First-principles data

compound  space group  case  method  remark  result
CuPt-ordered In<sub>2</sub>AsSb  -  -  revTPSS  -  D(E) averaged from about 0.4 eV below to about 0.4 eV above E<sub>F</sub> 0.067 states/eV per atom
cubic CdCuBe<sub>4</sub>  F-43m  -  DFT (LDA)  doubtful  D(E) averaged from about 0.4 eV below to about 0.4 eV above E<sub>F</sub> 0.150 states/eV per atom
trigonal Nb<sub>2</sub>Zr<sub>2</sub>TaHfN<sub>6</sub>  P3m1  1 + 1 superlattice  DFT-PBEsol  -  D(E) averaged from about 0.4 eV below to about 0.4 eV above E<sub>F</sub> 0.378 states/eV per atom
fcc Ca  Fm-3m  -  RPBE  -  D(E) averaged from about 0.4 eV below to about 0.4 eV above E<sub>F</sub> 1.109 states/eV per atom; direction-averaged Drude plasma frequency 4.812 eV; direction-averaged ρλ 11.66 10⁻¹⁶ Ω m²
trigonal RhPd  P-3m1  3 + 3 superlattice  DFT-PBE  -  D(E) averaged from about 0.4 eV below to about 0.4 eV above E<sub>F</sub> 1.470 states/eV per atom
hexagonal SnAuY  P6<sub>3</sub>mc  -  DFT-PBEsol  doubtful  D(E) averaged from about 0.4 eV below to about 0.4 eV above E<sub>F</sub> 0.173 states/eV per atom
TiCrN2  P4/mmm  -  DFT-PBEsol  -  D(E) averaged from about 0.4 eV below to about 0.4 eV above E<sub>F</sub> 0.456 states/eV per atom; spin polarization near E<sub>F</sub> 12.31 %; maximum spin magnetic moment on a single atom 2.261 μ_B
monoclinic CoPdGeSi  Pm  -  DFT-PBE  -  D(E) averaged from about 0.4 eV below to about 0.4 eV above E<sub>F</sub> 0.374 states/eV per atom
monoclinic Ti<sub>2</sub>ZrHfSi<sub>2</sub>Ge<sub>2</sub>  Pm  2 + 2 superlattice  DFT-PBEsol  -  D(E) averaged from about 0.4 eV below to about 0.4 eV above E<sub>F</sub> 0.363 states/eV per atom
hexagonal MoTaS<sub>4</sub>  P-6m2  -  SCAN  doubtful  D(E) averaged from about 0.4 eV below to about 0.4 eV above E<sub>F</sub> 0.318 states/eV per atom
monoclinic TiNb<sub>2</sub>CN<sub>2</sub>  Pm  -  DFT-r2SCAN  -  D(E) averaged from about 0.4 eV below to about 0.4 eV above E<sub>F</sub> 0.432 states/eV per atom
Cu4O2SeS  P2  1 + 1 superlattice  LDA (VWN)  -  D(E) averaged from about 0.4 eV below to about 0.4 eV above E<sub>F</sub> 0.416 states/eV per atom
VGeSi  F222  -  DFT-r2SCAN  -  D(E) averaged from about 0.4 eV below to about 0.4 eV above E<sub>F</sub> 0.493 states/eV per atom
rhombohedral NbSSe  R3m  -  DFT-PBE  -  D(E) averaged from about 0.4 eV below to about 0.4 eV above E<sub>F</sub> 0.692 states/eV per atom
trigonal AlGaNAs  P3m1  -  DFT-PBE  -  D(E) averaged from about 0.4 eV below to about 0.4 eV above E<sub>F</sub> 0.141 states/eV per atom
orthorhombic HgCdAs<sub>4</sub>  F222  1 + 1 superlattice  BLYP  -  D(E) averaged from about 0.4 eV below to about 0.4 eV above E<sub>F</sub> 0.137 states/eV per atom
hexagonal WZrN<sub>2</sub>  P-6m2  -  revTPSS  -  D(E) averaged from about 0.4 eV below to about 0.4 eV above E<sub>F</sub> 0.186 states/eV per atom
hexagonal WNbS<sub>4</sub>  P-6m2  -  r²SCAN+rVV10  doubtful  D(E) averaged from about 0.4 eV below to about 0.4 eV above E<sub>F</sub> 0.347 states/eV per atom
NbWRe2P4  Pmm2  1 + 1 superlattice  DFT-r2SCAN  -  D(E) averaged from about 0.4 eV below to about 0.4 eV above E<sub>F</sub> 0.434 states/eV per atom
cubic AlFe<sub>2</sub>W  Fm-3m  -  DFT (LDA)  -  D(E) averaged from about 0.4 eV below to about 0.4 eV above E<sub>F</sub> 0.797 states/eV per atom; spin polarization near E<sub>F</sub> 44.96 %; maximum spin magnetic moment on a single atom 0.431 μ_B
tetragonal TiHfH<sub>4</sub>  P4/mmm  1 + 1 superlattice  DFT-PBEsol  -  D(E) averaged from about 0.4 eV below to about 0.4 eV above E<sub>F</sub> 0.316 states/eV per atom
Mo6IrPt  Pm-3  1 + 1 superlattice  DFT-PBE  -  D(E) averaged from about 0.4 eV below to about 0.4 eV above E<sub>F</sub> 1.119 states/eV per atom
PdRuFe4  Cmmm  1 + 1 superlattice  PW91  -  D(E) averaged from about 0.4 eV below to about 0.4 eV above E<sub>F</sub> 0.981 states/eV per atom; spin polarization near E<sub>F</sub> -13.31 %; maximum spin magnetic moment on a single atom 2.739 μ_B
orthorhombic W<sub>2</sub>Al  Fmmm  -  DFT-PBEsol  -  D(E) averaged from about 0.4 eV below to about 0.4 eV above E<sub>F</sub> 0.508 states/eV per atom
orthorhombic VTiSi<sub>2</sub>  Immm  -  DFT-PBE  -  D(E) averaged from about 0.4 eV below to about 0.4 eV above E<sub>F</sub> 0.651 states/eV per atom
RuPtNi₂Si₂Ge₂  Pm  1:1 superlattice  DFT (LDA)  doubtful: the average over energy may be far from the value at the Fermi level itself, and can even change the other way  D(E) averaged from about 0.4 eV below to about 0.4 eV above E<sub>F</sub> 0.355 states/eV per atom
orthorhombic Mo<sub>2</sub>WTaAs<sub>2</sub>P<sub>2</sub>  Pmm2  2 + 2 superlattice  DFT-r2SCAN  -  D(E) averaged from about 0.4 eV below to about 0.4 eV above E<sub>F</sub> 0.433 states/eV per atom
trigonal GaSbAl<sub>2</sub>N<sub>2</sub>As<sub>2</sub>  P3m1  2 + 2 superlattice  DFT-PBE  -  D(E) averaged from about 0.4 eV below to about 0.4 eV above E<sub>F</sub> 0.118 states/eV per atom
Zr2S2SeTe  P3m1  -  rSCAN  doubtful  D(E) averaged from about 0.4 eV below to about 0.4 eV above E<sub>F</sub> 0.159 states/eV per atom
rhombohedral BiAuNCl  R3m  -  DFT (LDA)  -  D(E) averaged from about 0.4 eV below to about 0.4 eV above E<sub>F</sub> 0.615 states/eV per atom
Mn₆ZnHgCN  P4mm  1:1 superlattice  DFT-PBE  -  D(E) averaged from about 0.4 eV below to about 0.4 eV above E<sub>F</sub> 0.726 states/eV per atom; spin polarization near E<sub>F</sub> -11.36 %
tetragonal Ba<sub>2</sub>Sb  I4/mmm  -  DFT-PBEsol  -  D(E) averaged from about 0.4 eV below to about 0.4 eV above E<sub>F</sub> 0.731 states/eV per atom